AgZnInTe2Se [P1] by PET-OMAD-S (machine-learned potential) -> Voigt–Reuss–Hill shear modulus 16.59 GPa, VRH Young's modulus 44.46 GPa, highest zone-center phonon frequency of the computed cell 217.3 cm⁻¹, mixing energy relative to AgZnInTe3 and AgZnInSe3 in the Cm structure 5.173 meV/atom, isotropic Poisson ratio (VRH) 0.340, longitudinal sound velocity v_l (polycrystalline) 3.414 km/s